Simulation summary

r²SCAN ΔSCF on r²SCAN+rVV10 geometries run on bare monoclinic HfO2(001), B atom (bonded to 4 H and B; 1.5 Å above the adsorbate-free surface's top heavy atom) of intact adsorbed B2H6, coverage 0.95 per nm² (remark: its lab check passed, but had no case like this; the surface is metastable, as it has a lower form; at best metastable, as a reacted form is lower; a bond of the surface opens) finished: core-level B 1s binding energy (from the vacuum level of the adsorbate-free surface, calibrated to one measured line) = 196.79 eV
r²SCAN ΔSCF on r²SCAN+rVV10 geometries run on (0001)-oriented hexagonal La2O3 with a hydroxylated surface carrying 10.0 OH sites per nm², surface O atom (bonded to 5 La; 3.3 Å below the adsorbate-free surface's top heavy atom) beside reacted Cl2 (split into 2 × Cl (on La)), θ = 0.83 nm⁻² (remark: its lab check passed, but had no case like this; one of several forms of this termination; the surface is metastable, as it has a lower form; the substrate's O line converged slowly; other products may be lower) finished: initial-state part of the O 1s shift (relative to the substrate's own line) = -0.27 eV